NbW2Ge2Si4 [Fmm2], -2.25% uniaxial strain along [010], other dimensions held
functional: HSE06
density of states N(E) averaged over approximately EF ± 0.2 eV: 0.235 states/eV per atom

CrPt5 [P4/mmm], (001)-plane biaxial strain: -1%
functional: vdW-DF2
density of states N(E) averaged over approximately EF ± 0.2 eV: 1.448 states/eV per atom
degree of spin polarisation around EF: 9.63 %
maximum spin magnetic moment on a single atom: 0.969 Bohr magnetons

Sc4CoAg3 [P4/mmm], +1.2% uniaxial strain along [001]
functional: PBEsol
density of states N(E) averaged over approximately EF ± 0.2 eV: 0.866 states/eV per atom
degree of spin polarisation around EF: -3.15 %
maximum spin magnetic moment on a single atom: 0.639 Bohr magnetons
magnetocrystalline anisotropy per atom (positive favours an easy axis over an easy plane): -0.003 meV atom⁻¹
magneto-crystalline anisotropy energy (MAE) per volume (positive values favour an easy axis): -0.023 MJ/m³
local orbital moment on the most magnetic species: 0.038 Bohr magnetons

Mg2Al [C2/c]
functional: PBEsol
density of states N(E) averaged over approximately EF ± 0.2 eV: 0.436 states/eV per atom
G_VRH: 14.01 GPa
Hill Young's modulus EH: 38.34 GPa
Poisson's ratio (Hill): 0.369
polycrystalline longitudinal sound velocity: 5.688 km s⁻¹
polycrystalline transverse sound velocity: 2.594 km s⁻¹

Mg4PdZn2 [R-3m], in the unit cell of Mg4PdAu2
functional: r2SCAN
density of states N(E) averaged over approximately EF ± 0.2 eV: 0.299 states/eV per atom

Cr3Al [Pm-3n]
functional: AM05
density of states N(E) averaged over approximately EF ± 0.2 eV: 0.693 states/eV per atom

IrNi5 [P-62m], (0001)-plane biaxial strain: +1.5%, cell clamped out of plane
functional: rMS-RPBEl
density of states N(E) averaged over approximately EF ± 0.2 eV: 1.317 states/eV per atom
degree of spin polarisation around EF: -59.54 %
maximum spin magnetic moment on a single atom: 0.815 Bohr magnetons

MoW6Al [R-3m]
functional: LDA
density of states N(E) averaged over approximately EF ± 0.2 eV: 0.567 states/eV per atom

In3PAs2 [Immm]
functional: r²SCAN-L
density of states N(E) averaged over approximately EF ± 0.2 eV: 0.557 states/eV per atom

VCr7 [I4/mmm]
functional: LDA
density of states N(E) averaged over approximately EF ± 0.2 eV: 0.621 states/eV per atom

Cd3PtGa3Ge2 [P-62m]
functional: HSEsol
remark: doubtful
density of states N(E) averaged over approximately EF ± 0.2 eV: 0.278 states/eV per atom

Ti3MoCo2Si3 [Amm2]
functional: r2SCAN
density of states N(E) averaged over approximately EF ± 0.2 eV: 0.542 states/eV per atom